DFT results

LaC2 in C2/c, #15; PBEsol; DOS within ~0.2 eV of EF 0.308 states/eV per atom; Hill-averaged shear modulus GH 37.93 GPa; VRH-averaged elastic modulus E 99.80 GPa; VRH Poisson's ratio 0.315; polycrystalline P-wave velocity 5.086 km s⁻¹; aggregate shear-wave velocity VS 2.641 km s⁻¹
rhombohedral S in R-3, +0.75% biaxial strain in the (0001) plane; MGGAC (remark: doubtful); hole eff. mass (directional harmonic avg.) 2.967 m₀